Simulation summary

Within transition-state theory on optB88-vdW//r2SCAN+rVV10, the reaction C2H5S* + H2O → EtSH + OH* at a full inhibitor layer of ethanethiol (bound by EtSH + OH* → C2H5S* + H2O; 3.3 per nm²) on non-crystalline HfO2 with 6.7 surface OH groups per square nanometer (1.19 nm² surface unit cell, gas-phase pressure of 10 Pa) (remark: r2SCAN+rVV10 missed its lab check on layers' densities and losses; one patch of a glass that a learned potential made; the reference surface relaxed to a lower form; the saddle may be that of another motion) is found to have an Arrhenius activation energy of the reaction from the adsorbed state at 250 °C of 0.57 eV, a decadic logarithm of the rate coefficient in s⁻¹ for reaction out of the adsorbed state at 250 °C of 6.0, a log10 of the rate constant of the reverse reaction in s⁻¹ at 250 °C of 5.4 and a log10 of the reaction probability at 250 °C of -5.0.